Computed values

The (100) surface of Hf4TiC5 (space group C2/m, monoclinic) (d_slab = 13.9 Å) was studied in PBEsol, where its mean distance to the nearest neighbour equals 2.185 Å, its distance between the film's outermost nuclei equals 12.73 Å and its shortest distance between two atoms equals 1.989 Å.
In_Rh (site 1 of 2) in Rh3IrO8 (space group C2/m, monoclinic) (1-in-6 replacement) was studied in PBE, where its density of states within about 0.4 eV of the Fermi level equals 0.551 states/eV per atom.